First-principles data

According to PBEsol, a 6-atom Ir cluster on bare β-Mo2N(001) (lowest-energy structure lying parallel to the surface) (remark: the flat form isn't level) has a shortest Ir-Ir distance in the cluster of 2.40 Å, a d_min to surface Mo of 2.55 Å, a Bader charge transfer from the cluster to the support (positive when the cluster loses electrons) of -3.08 e, a ms of the cluster (Hirshfeld, net) of 0.0 μ_B and a metal–support adhesion energy of the whole cluster, with the free cluster held in its adsorbed shape (positive if bound) of 24.30 eV. According to transition-state theory on HSE06-D3(BJ)//r2SCAN+rVV10, PCl3 adsorbed on Si(110) covered by a monolayer of hydrogen (one atom bound to each uppermost Si) (1.25 nm² slab cell, gas phase at 10 Pa) (remark: not checked against measurements) has a base-10 logarithm of the equilibrium fractional coverage of the intact adsorbate at 250 °C, without reactions of -8.6. According to r2SCAN (VASP), sulfur replacing aluminum at the intrinsic stacking fault on the (111) plane in cubic Al in No. 225 has a V_rel (far from the fault) of 5.3 Å³. At the PBEsol on HSE06 geometries level, F on O's site next to interstitial N in monoclinic HfO2 in P21/c (charge +1, spin 1/2, on the O site with 3 Hf at a mean 2.08 Å, about C1 symmetry, nucleus: O with 1 N at 1.39 Å and 3 Hf at 2.16 to 2.31 Å, 1.39 Å from the atom with the most spin) (remark: this charge is never the stable one) shows a ¹⁷O isotropic hyperfine coupling constant of -9.04 MHz, a ¹⁷O anisotropic HFCC A_aniso (A∥ = A_iso + 2A_aniso) of -33.7 MHz, a ¹⁷O quadrupole coupling constant of -8.96 MHz and a spin density integrated over the atom's Voronoi cell of 0.186 electrons. At the HSE06 level, Sn incorporated on the Si sublattice in beta-Si3N4 (net magnetization 0 μB (q = 0), 1 μB (q = -1)) (remark: one charge is never the lowest (negative U); such energies were too low in their lab check) shows a vertical defect-to-conduction-band transition energy, initial charge -1 of 2.27 eV and a vertical emission energy for radiative capture of a hole by the defect in charge state -1 of 3.49 eV. According to r2SCAN-D4//ωB97X-D3(BJ), gaseous TiOI (name: iodooxotitanium) (remark: not checked against measurements; an electronic state is unsure; probably a little low, as the bonds to iodine come out too short) has a negative-ion vertical detachment energy of 1.73 eV. At the LAK on r2SCAN geometries level, an O atom (neighbours Zn at 1.92 Å (which has 4 O), Zn at 1.95 Å (4 O), In at 2.20 Å (5 O), In at 2.28 Å (5 O); 2.63 Å from the defect) at an O vacancy holding two H (charge +1; as two H on metals; the missing O was bonded to 1 In, 1 Ga and 2 Zn; nearest metals In at 1.8 Å, Zn at 2.2 Å, Zn at 2.2 Å, Ga at 2.3 Å and Zn at 3.5 Å) in amorphous In-Ga-Zn-O (In:Ga:Zn = 2:1:1) (remark: a learned potential made the glass; the structure isn't a minimum in HSE06; this form is never the stable one in HSE06) shows a ¹⁷O a_iso of -19.6 MHz, a smallest-magnitude principal component of the oxygen-17 hyperfine interaction of -6.5 MHz, a ¹⁷O hyperfine coupling Ayy (intermediate-magnitude principal value) of -6.7 MHz and a ¹⁷O hyperfine principal value (largest in magnitude) of -45.7 MHz. At the PBEsol level, Sb migration by the vacancy mechanism in 4H-SiC in P63mc (path: the lowest for long-range travel, on Si's site, paired with a vacancy of Si, charge -2) (remark: not checked against measurements) shows a barrier height for migration of 2.32 eV. According to PBEsol, V migration by the interstitial mechanism in C in Fd-3m (path: the lowest for long-range travel, charge 0) (remark: a rival form or path lies close; the same calculation in r2SCAN missed its lab check) has a lowest principal component of the activation elastic dipole tensor, transition state minus the orientation average of the ground state (positive if the crystal expands) of -42.5 eV, an intermediate principal value of the saddle-point elastic dipole tensor relative to the orientation-averaged ground state (positive = expansive) of 22.9 eV and a largest eigenvalue of ΔPij = Pij(saddle) − ⟨Pij(ground state)⟩ averaged over orientations (positive for lattice expansion) of 22.9 eV. According to scalar-relativistic Hartree-Fock, the fluorine–calcium neutral-atom pair in isolation (lowest-energy state found, with respect to the isolated atoms) (remark: not checked against measurements) has an interaction energy ΔE_int at 1.5 Å of -0.157 eV and an interaction energy ΔE_int at 1.6 Å of -2.059 eV. At the transition-state theory on rev-vdW-DF2//r2SCAN+rVV10 level, the reaction OH* + iPrOH → OiPr* + H2O (iPrOH = isopropanol) on amorphous SiO2 with 4.1 OH per nm² (1.45 nm² cell, gas at 10 Pa) (remark: this method missed its lab check on sticking probabilities; one patch of a glass that a learned potential made; the slab has a lower form) shows an activation energy for reaction out of the adsorbed state from the Arrhenius equation at 250 °C of 1.29 eV, a log k (base 10, k in s⁻¹) for the surface reaction from the adsorbed state at 250 °C of -0.9, a log10(k_rev/s⁻¹) at 250 °C of 5.9 and a log10 of the fraction of impinging molecules that react at 250 °C of -9.0. At the r2SCAN level, a Zn atom (bonded to 4 O; 3.27 Å from the defect) at interstitial H (charge -1; as a hydroxyl; nearest metals Ga at 2.4 Å, Zn at 2.6 Å, In at 3.0 Å, Ga at 3.1 Å and Zn at 3.3 Å) in amorphous In-Ga-Zn-O (In:Ga:Zn = 1:3:2) (remark: such values missed their lab check; a learned potential made the glass; metals trap two of the electrons, and in HSE06 such forms are almost never as stable as charge +1; includes a lasting rearrangement of the glass) shows a ⁶⁷Zn C_Q of 22.4 MHz and an asymmetry parameter η of the electric field gradient tensor of 0.30. At the r2SCAN level, an O atom (bonded to 3 In and 1 Zn; 3.88 Å from the defect) at interstitial H (charge -1; as H on metal; nearest metals Ga at 1.6 Å, Ga at 2.1 Å, Ga at 3.1 Å, In at 3.2 Å and In at 3.2 Å) in amorphous In-Ga-Zn-O (In:Ga:Zn = 3:1:1) (remark: not checked against measurements; a learned potential made the glass; usually not the lowest form at this charge; without the cell's charged background, about 0.2 eV higher per unit of positive charge; with the core hole its sign may differ) shows an O 1s binding energy shift in the initial-state approximation, relative to the O mean in the pristine film of -0.22 eV and a defect-induced initial-state shift in the O 1s binding energy of the same atom of 0.00 eV. According to r2SCAN, substitutional W on the Zr site in amorphous Zr41Si11N48 (unweighted average over sites) (remark: not checked against measurements; a learned potential made the glass; some hops don't start from their lowest state; some hops differ from the host atom's; sites were chosen for an easy hop of the host's atom) has a solute–vacancy binding energy for an adjacent Zr vacancy (positive = attraction) of 0.24 eV and a vacancy-mechanism activation energy referenced to Zr self-diffusion, ΔEm − Eb with Eb positive for attraction of -0.22 eV. At the rev-vdW-DF2 level, an ordered monolayer of the phosphonic acid C7H9O3P (R-PO(OH)2 → RPO3H* + H*, R = benzyl, H* on a surface anion) on bare wurtzite ZnO(10-10) (remark: this kind of calculation missed its lab check; at one density or more, protons moved, so the layer isn't quite the equation's product) shows a grafting density giving the lowest per-molecule energy (of 2.39, 2.98 and 3.98) of 2.39 molecules/nm². According to r2SCAN ΔSCF on HSE06 geometries, an O atom (bonded to 1 Ga at 1.86 Å, 2 Zn at 1.95 to 2.30 Å and 1 In at 2.22 Å; 6.7 Å into the amorphous InGaZnO4 from the interface) in a stack of a-Al2O3 on a-InGaZnO4 (remark: atoms' shifts narrowly missed their lab check; one small model of the interface) has an O 1s XPS peak shift towards higher binding energy from the average position inside the amorphous InGaZnO4 of 0.99 eV. At the PBE0-D3(BJ)//ωB97X-D3(BJ) level, gaseous InCl3(CO) (name: carbonyltrichloroindium) (remark: not checked against measurements; the ion is at best metastable) shows an EA (adiabatic) of 2.20 eV and a negative-ion vertical detachment energy of 3.25 eV. According to r2SCAN, an O atom (bonded to 1 In, 1 Ga and 1 Zn; 3.55 Å from the defect) at an O vacancy holding one H (charge +1; as H on metal; the missing O was bonded to 1 Ga and 2 Zn; nearest metals Zn at 1.9 Å, Ga at 1.9 Å, Zn at 2.3 Å, Zn at 3.5 Å and In at 3.6 Å) in amorphous In-Ga-Zn-O (In:Ga:Zn = 1:1:4) (remark: not checked against measurements; a learned potential made the glass; without the cell's charged background, about 0.2 eV higher per unit of positive charge; with the core hole its sign may differ) has an O 1s binding energy shift in the initial-state approximation, relative to the O mean in the pristine film of -0.16 eV and a defect-induced initial-state shift in the O 1s binding energy of the same atom of 0.04 eV. According to RPBE//rev-vdW-DF2, H adatom on the Ir(111) surface with an initial O areal density of 9.7 nm⁻² (supercell area of 1.03 nm²) (remark: the same calculation in rev-vdW-DF2 missed its lab check on clean surfaces; the layer rearranges into a higher form than its reference, and a lower one may exist; the search may have missed a lower arrangement of the layer) has a H2(g)-referenced formation energy of 0.13 eV and a shift in adsorption energy vs. the clean surface (positive if weaker) of 0.50 eV. At the transition-state theory on r2SCAN+rVV10 level, MoF6 adsorbed on amorphous TiO2 with 4.1 OH/nm² (surface cell area 1.46 nm²) (remark: not checked against measurements; one patch of a glass that a learned potential made) shows an Arrhenius Ea for molecular desorption at 250 °C of 0.93 eV, a log₁₀ of the Arrhenius prefactor for desorption of the intact molecule, in s⁻¹, at 250 °C of 18.2, a log10 of the molecular desorption rate constant in s⁻¹ at 150 °C of 7.1, a log10 of the molecular desorption rate constant in s⁻¹ at 250 °C of 9.2, a log10 of the molecular desorption rate constant in s⁻¹ at 350 °C of 10.7 and a log10 of the molecular desorption rate constant in s⁻¹ at 450 °C of 11.7. According to scalar-relativistic ωB97M-V, the titanium–rubidium neutral-atom pair in isolation (lowest-energy state found, with respect to the isolated atoms) (remark: not checked against measurements) has an interaction energy ΔE_int at 2 Å of 3.065 eV, an interaction energy ΔE_int at 2.2 Å of 1.512 eV, an interaction energy ΔE_int at 2.4 Å of 0.721 eV, an interaction energy ΔE_int at 2.6 Å of 0.254 eV and an interaction energy ΔE_int at 2.8 Å of -0.042 eV. At the rev-vdW-DF2 level, B occupying a single Si vacancy 0.6 Å below the δ-Ni2Si(100) surface with Ni termination (b < a < c setting) (remark: this method missed its lab check on pure metals; the clean slab may be magnetic) shows a substitution energy of B for Si (B referenced to gas-phase BH3 minus 3/2 H2, Si to solid Si) of 0.45 eV. At the RPBE//rev-vdW-DF2 level, a (110) slab of orthorhombic ZrSi2 in No. 63 (outer planes as cut: Si/Si/Si/Zr at depths of 0.0/0.4/1.1/1.6 Å, axes: 3.7 × 14.8 × 3.7 Å) (remark: not checked against measurements) shows an electron work function of 4.8 eV. Experiment gives ZrSi2 (Cmcm) a work function of 3.8 eV (298 K). At the optB88-vdW//rev-vdW-DF2 level, breakdown of Co(CO)2(NO) already adsorbed on Al/Co-terminated CoAl(110) into Co(CO)2* and NO* (remark: this method puts whole depositions too far uphill) shows a ΔE of reaction with adsorbates at infinite separation of -0.05 eV.